short-circuited TiN(111)/Hf0.5Zr0.5O2(001)/TiN(111) capacitor with a polar Pca2_1 film and Ti-terminated electrodes, 8 cation planes thick, ordered alloy, rock-salt TiN strained to fit the film, abrupt single-domain model, polarization counted from cubic fluorite, polarized from bottom to top, with one O vacancy between cation planes 7 and 8 from the bottom, on a site that is threefold in the bulk, one per 79 Å², neutral cell, planes counted from the interface that the polarization points away from by r²SCAN+rVV10 (remark: not checked against measurements; the film became distorted at an interface) → DOS at the Fermi level in cation layer 7 0.23 per eV per cation, DOS at the Fermi level in cation layer 8 0.43 per eV per cation
IGZO [P2/m], Ti dopant on a Ga site (Ti_Ga), cation-ordered cell, minimum-energy defect configuration for every charge state by r2SCAN (remark: not checked against measurements) → relaxation volume in charge state +1 with the Fermi level at the valence band maximum 4.5 Å³, Ω_rel for q = +1 with EF at the conduction-band minimum 7.6 Å³, rate of change of the formation energy with equibiaxial tensile strain in (001), charge +1, Fermi level at the top of the valence band 73 meV/%, linear coefficient of E_f(ε) for uniaxial stress in the [100] direction, ε > 0 in tension, charge state +1, εF at the VBM 19 meV/%
aqueous Si-O scission with H2O2 as the etching species (no O-O cleavage, Si(OSiH3)F2-OSiH3 cluster for SiO2), 3 additional explicit water molecules, 1 M etchant, associative mechanism by PBE0-D3(BJ)/SMD//B3LYP-D4 (remark: this method missed its lab check; the change with temperature is unreliable) → per-bond log10 TST rate (rate in s⁻¹) for 1 M etchant at T = 80 °C -0.2
the reaction CH3C(O)CHCCH2* → CH3C(O)CHCCH* + H* on Mo(321) by harmonic transition-state theory on optB88-vdW//rev-vdW-DF2 (remark: the same calculation in rev-vdW-DF2 missed its lab check on barriers) → log10 k_fwd (s⁻¹) at 200 °C 9.3, log10 k_fwd (s⁻¹) at 300 °C 10.0, log10 k_fwd (s⁻¹) at 400 °C 10.5, log10 of the site-normalized backward rate constant in s⁻¹ at unit coverages, 300 °C 1.0, log10 of the reaction probability per incident gas molecule at 300 °C 0.0
am-Al2O3 with a surface OH concentration of 7.2 per nm², N atom (in NH2; bonded to 2 H, and to O of the surface; accepting an H bond from O) of reacted NH (turned into NH2 (with H from the slab, on O)), surface coverage 0.90 nm⁻² by PBEsol ΔSCF on r²SCAN+rVV10 geometries (remark: one small patch, and a learned potential made the glass; the surface is metastable, as it has a lower form; other products may be lower) → N 1s core-level binding energy (CLBE, from the surface's pre-adsorption vacuum level, aligned to one measured peak) 405.99 eV
polar orthorhombic (Pca21) ZrO2 with Sr on 3.12% of the cation sites and W on 3.12% of the cation sites, stress-free, one quasi-random Zr30SrWO64 cell by HSE06 (remark: not checked against measurements) → orientationally averaged ε∞ 4.69
the aqueous cleavage of the Si-H bond of Si(SiH3)(CH3)(OH)-H (a cluster model of silicon with carbon) by OH⁻, 3 further explicit waters, etchant at 1 mol/L, an alternative to the lowest path found, associative path by LC-ωPBE-D3(BJ)/SMD//B3LYP-D4 (remark: this method missed its lab check) → largest free energy barrier at 25 °C measured from the reactants or any preceding minimum 60.2 kJ/mol
dissociative ionization of gaseous Si(OH) by electron impact yielding Si⁺ + OH + 2 e⁻ by r²SCAN-D4//ωB97X-D3(BJ) (remark: not checked against measurements) → thermochemical onset at 0 K 13.27 eV
amorphous gallium zinc oxide with an atomic Ga:Zn ratio of 1:1, 12 O atoms (those within 4 Å of the defect) at an O vacancy holding one H (charge -1; as H on metal; the missing O was bonded to 2 Ga and 1 Zn; nearest metals Ga at 1.9 Å, Zn at 1.9 Å, Ga at 2.4 Å, Zn at 3.2 Å and Ga at 3.3 Å) by r2SCAN (remark: not checked against measurements; a learned potential made the glass; metals trap two of the electrons, and in HSE06 such forms are almost never as stable as charge +1; without the cell's charged background, about 0.2 eV higher per unit of positive charge) → average initial-state O 1s core-level binding energy shift relative to the same atoms in the defect-free structure -0.18 eV
fluorine-terminated silicon (100) in the 2×1 reconstruction (one F at each end of every dimer), recoil ejection of F from the surface, outermost F coordinated to 1 Si of the surface, kicked straight out along the normal, lateral cell area 1.18 nm², 0 K by r²SCAN+rVV10 on r²SCAN geometries (remark: the same calculation in r2SCAN missed its lab check on differences between elements' cohesive energies) → energy to remove a neutral F atom to infinity without relaxation 5.76 eV
vacant O site near the interface of the Hf0.5Zr0.5O2/SiO2 stack on the (001) face of Si, 0.8 Å into the amorphous SiO2 from interface 3, the second interface of SiO2 with Hf0.5Zr0.5O2, at a site bonded to 1 Hf + 1 Si + 1 Zr by HSE06 (remark: one site in one model; a metastable level; not converged with the cell's size; this method missed its lab check) → defect level (+2/+1) above EV of silicon 0.46 eV, EC − Et (+2/+1, Si) 0.66 eV, thermodynamic transition level ε(+2/+1) relative to the valence band maximum of amorphous Hf0.5Zr0.5O2 3.75 eV, thermodynamic transition level (+2/+1), energy below the conduction band minimum of amorphous Hf0.5Zr0.5O2 1.56 eV, thermodynamic transition level ε(+2/+1) relative to the valence band maximum of amorphous SiO2 4.31 eV, thermodynamic transition level (+2/+1), energy below the conduction band minimum of amorphous SiO2 3.16 eV
Mo (bcc)–ZrSi2 (C49) heterojunction with (110)/(001) interface planes, bottom-up sequence, lattice matching 12:3 (surface cells), largest strain 1.9%, in-plane rotation of close-packed rows 17° per successive crystal by r2SCAN (remark: an idealized interface) → d⊥ between lower Mo and upper ZrSi2 2.17 Å, shortest Mo-Si distance between the lower Mo and the upper ZrSi2 2.47 Å, shortest Mo-Zr distance between the lower Mo and the upper ZrSi2 2.76 Å
O_N at the 180° (10-10) domain wall in wurtzite AlN, zigzag IDB* held planar during migration, +4% biaxial strain normal to the polar axis, one defect in charge state +1 per 94 Å² of boundary by r²SCAN+rVV10 (remark: not checked against measurements) → total barrier to moving the same area of domain wall with no defect present 2.007 eV
gaseous LaH⁺, doublet, cation of: lanthanum monohydride by ωB97X-D3(BJ) → zero-point vibrational energy (ZPVE) 0.096 eV, harmonic wavenumber (ωe) 1551 cm^-1
β-Si3N4(0001) terminated with 6.0 NH2 and 6.0 NH groups per nm², reaction N-H* + WCl5 → N-WCl4* + HCl (first ligand exchange), 1.50 nm² supercell by r²SCAN+rVV10 (remark: other bonds change too) → zero-point energy correction to the reaction energy from the separated reactants to the separated products -0.11 eV
am-SiO2 with a surface OH concentration of 4.1 per nm², O atom (in C3H9HfNO; bonded to H and Hf) of the adsorbed product of the step (O)2Hf(NEtMe)2* + H2O → (O)2Hf(NEtMe)(OH)* + HNEtMe (earlier: Hf(NEtMe)4 binds at O-H and loses NEtMe as HNEtMe, then the grafted group loses NEtMe as HNEtMe to another O-H), surface coverage 0.69 nm⁻² by PBEsol ΔSCF on r²SCAN+rVV10 geometries (remark: not checked against measurements; one small patch, and a learned potential made the glass; the surface is metastable, as it has a lower form; the product may have lower forms) → O 1s BE shift from O with 2 bonded H neighbors in H2O vapor -2.52 eV
PH3 adsorbed on Ru(0001), with a quarter layer of O in hcp hollows (2×2), coverage 0.99 per nm², intact by RPBE (remark: at best metastable, as a reacted form is lower in r2SCAN+rVV10) → min. d(P–Ru), adsorbate P to surface Ru 2.35 Å
amorphous In-Ga-Zn oxide (In:Ga:Zn = 1:3:2), In atom (neighbours O at 2.09, 2.14, 2.16, 2.17 and 2.26 Å; nearest metal Zn at 3.03 Å; 5.8 Å from the defect) at an O vacancy holding one H (charge 0; as H on metal; the missing O was bonded to 2 Ga and 1 Zn; nearest metals Ga at 1.7 Å, Zn at 2.0 Å, Ga at 2.8 Å, Ga at 3.3 Å and Ga at 3.3 Å) by LAK on r²SCAN geometries (remark: a learned potential made the glass; it may ionize in a larger cell; this form is never the stable one in HSE06) → site-projected s spin magnetisation (PAW sphere) 0.002 electrons, atomic p spin population (PAW sphere) -0.001 electrons, d contribution to the atomic spin moment inside the PAW sphere 0.000 electrons
acetic acid adsorbed on a free monolayer of WSe2, molecular adsorption, coverage 0.66 nm⁻² by r²SCAN+rVV10 → shortest nonbonded distance from H of the adsorbed species to Se of the substrate surface 3.07 Å, largest change in carbon-oxygen bond length on adsorption 0.003 Å, largest change in carbon-hydrogen bond length on adsorption 0.001 Å, largest change in oxygen-hydrogen bond length on adsorption 0.001 Å
amorphous TiO2 film surface with an areal OH density of 4.1/nm², reaction C2H5O* → C2H4 + O* + H* at a full inhibitor layer of ethanol (bound by EtOH + OH* → C2H5O* + H2O; 4.1 per nm²), surface cell area 1.46 nm² by transition-state theory on r²SCAN+rVV10 (remark: this method missed its lab check on layers' densities and losses; one patch of a glass that a learned potential made) → log10(k_des/s⁻¹) of the gaseous product at 250 °C 11.6
gaseous HfClBr, name: bromochlorohafnium by binary-encounter-Bethe (BEB) theory on Hartree-Fock orbitals with an ωB97M-V threshold (remark: not checked against measurements; Hartree-Fock's electronic state may differ from DFT's; spin-contaminated) → k_ion (Maxwellian electrons, kBT = 2 eV) 6.4e-16 m³/s, k_ion (Maxwellian electrons, kBT = 3 eV) 4.2e-15 m³/s, k_ion (Maxwellian electrons, kBT = 5 eV) 2.3e-14 m³/s, k_ion (Maxwellian electrons, kBT = 10 eV) 1e-13 m³/s
the gas-phase reaction SiCl(CH3)3 → SiCl(CH3)2 + CH3 by r²SCAN+rVV10//PBE0-D3(BJ) (remark: not checked against measurements) → ΔrH(298 K) 360.0 kJ/mol
gaseous SbHMe, name: hydrido(methyl)antimony by CCSD(T)//ωB97X-D3(BJ) (remark: not checked against measurements) → vertical ionization energy 8.01 eV, adiabatic IP 7.99 eV, VEA 1.02 eV, adiabatic electron affinity (AEA) 1.10 eV, vertical detachment energy (VDE) of the anion 1.08 eV
SiH2Cl2 adsorbed on hydroxylated wurtzite ZnO(10-10), with 3.0 terminal OH, 3.0 bridging OH and 3.0 H2O per nm², coverage 0.75 per nm², intact by r²SCAN+rVV10 (remark: at best metastable, as a reacted form is lower in r2SCAN+rVV10) → min. d(Si–O), adsorbate Si to surface O 1.69 Å, min. d(H···Cl), H-bond with surface O-H as the donor 2.22 Å, largest change in silicon-chlorine bond length on adsorption 0.274 Å, largest change in silicon-hydrogen bond length on adsorption -0.008 Å
amorphous InGaZnO_x (In/Ga/Zn molar ratio 2/1/1), Ga atom (bonded to 4 O; 3.97 Å from the defect) at an O vacancy holding one H (charge +1; as H on metal; the missing O was bonded to 2 In, 1 Ga and 1 Zn; nearest metals In at 2.1 Å, Zn at 2.2 Å, In at 2.2 Å, Ga at 2.5 Å and Zn at 3.0 Å) by HSE06 on r²SCAN geometries (remark: such values missed their lab check; a learned potential made the glass; the sign means little, as η is near 1) → C_Q (e²qQ/h) of ⁷¹Ga 20.7 MHz
TaI4 adsorbed on N-terminated ε-TaN(10-11) by detailed balance with unit sticking on r²SCAN+rVV10//rev-vdW-DF2 (remark: the same calculation in rev-vdW-DF2 missed its lab check on binding energies; some starts fell apart, so it may be short-lived) → desorption rate constant at 200 °C, log10(k/s⁻¹) -42.2, desorption rate constant at 300 °C, log10(k/s⁻¹) -31.7, desorption rate constant at 400 °C, log10(k/s⁻¹) -24.4
cadmium telluride [F-43m], tensile axis ∥ [111], all other σij = 0 by RPBE → σ_true at 1% tensile strain 0.44 GPa, σ_true at 2.5% tensile strain 1.10 GPa, σ_true at 5% tensile strain 2.16 GPa, σ_true at 7.5% tensile strain 3.10 GPa, σ_true at 10% tensile strain 3.82 GPa, σ_true at 12.5% tensile strain 4.14 GPa
the aqueous cleavage of the Si-O bond of Si(OH)2-O in the ring Si(OH)2O(SiH2O) (a cluster model of strained SiO2) by water, 3 further explicit waters, in pure water, associative path by r²SCAN-D4/SMD//B3LYP-D4 (remark: this method missed its lab check) → relative Gibbs energy of the pre-reactive complex (25 °C, separated reactants as zero) 2.3 kJ/mol, Gibbs free energy of the first transition state (Si-O bond formation) relative to the separated reactants at 25 °C 18.3 kJ/mol, free energy of intermediate 1 (adduct) at 25 °C with respect to the separated reactants -2.4 kJ/mol, second-intermediate free energy referenced to the free reactants (adduct, 25 °C) 7.4 kJ/mol, Gibbs energy ΔG of the Si–O bond-breaking transition state TS3 at 25 °C referenced to infinitely separated reactants 18.8 kJ/mol, product-complex free energy at 25 °C, referenced to the free reactants -94.0 kJ/mol
gas-phase reaction WCp(CO)2(NO) → WCp(CO)(NO) + CO by a collision-limit estimate on CCSD(T)//PBE0-D3(BJ) (remark: not checked against measurements; a ground state's spin is unsure) → log10 of the upper limit to the high-pressure-limit rate constant (s⁻¹) at 200 °C -8.3, log10 of the upper limit to the high-pressure-limit rate constant (s⁻¹) at 300 °C -3.6, log10 of the upper limit to the high-pressure-limit rate constant (s⁻¹) at 400 °C -0.4
loss of one H atom from adsorbed CH3CHOH to the Ir(111) surface, leaving CH3CHO* and H* by optB88-vdW//rev-vdW-DF2 (remark: not checked against measurements) → reaction energy for separately adsorbed reactants and products 0.00 eV
aluminum [Fm-3m], interstitial nitrogen paired with off-centre substitutional sulfur on the aluminum site, supercell of 108 sites, d(N–S) = 3.40 Å, no host neighbors in common, CN(N–Al) = 4, CN(S–Al) = 3 by RPBE on rescaled r²SCAN geometries (remark: not checked against measurements; takes r2SCAN's k-mesh correction, which is too large for this functional; may include binding to the vacancy beside S) → binding energy (positive for attraction) -0.437 eV
O vacancy with extra H and F, near the a-Al2O3/a-InGaZnO4 interface, z = 0.7 Å into amorphous InGaZnO4, with z = 0 at interface 2 by HISS (remark: one site in one model; a lower structure may be missing; an unsure charge correction; not checked against measurements) → binding energy (positive if bound) relative to a free H atom and a free F atom (charge +2 before and after) 9.12 eV, binding energy (positive if bound) relative to a free H atom and a free F atom (Fermi level at the VBM of amorphous InGaZnO4) 9.12 eV, binding energy (positive if bound) relative to a free H atom and a free F atom (Fermi level at mid-gap of amorphous InGaZnO4) 9.12 eV, binding energy (positive if bound) relative to a free H atom and a free F atom (Fermi level at the CBM of amorphous InGaZnO4) 9.12 eV